1. AlP:Si (F-43m, N_Si = 7.6×10²⁰ cm⁻³, 3.12% of P sites), regular array of uncharged dopant atoms, r2SCAN-optimized cell of the undoped host, site point group -43m, spin-orbit effects omitted: HSE06 on r2SCAN geometries (remark: not checked against measurements; another form is close in energy, and other methods may prefer it; unreliable, as the coarse k-mesh may polarize the carriers falsely; its carriers are neither clearly free nor bound) CBM exchange splitting ΔE_ex (minority − majority) 0.006 eV